{"compound": "rutile SnO2", "space_group": "P42/mnm", "system": "La on Sn's site, charge -1, no free-carrier scattering, 1e20 defects/cm³", "method": "PBEsol (partly with r2SCAN force constants) + T-matrix and Boltzmann transport", "remark": "the same calculation in r2SCAN missed its lab check on dopants that give free carriers; the defect's scattering is probably a little low", "lattice thermal conductivity at 300 K (perpendicular to c) [W/(m K)]": 22.6, "lattice thermal conductivity at 300 K (along c) [W/(m K)]": 31.9}
{"compound": "surface-hydroxylated m-HfO2(-111) (2.3 OH_t and 2.3 OH_br per nm²)", "system": "surface O atom (bonded to 2 Hf, and to Si of the adsorbate; 0.6 Å below the adsorbate-free surface's top heavy atom) beside reacted SiI4 (split into I3Si (on Hf and O) and I (on Hf)), adsorption density 0.76 nm⁻²", "method": "PBEsol ΔSCF on r2SCAN+rVV10 geometries", "remark": "its lab check passed, but had no case like this; other products may be lower", "core-level O 1s binding energy (from the vacuum level of the adsorbate-free surface, calibrated to one measured line) [eV]": 536.59, "core-level O 1s binding-energy shift (relative to the substrate's own line) [eV]": 1.24}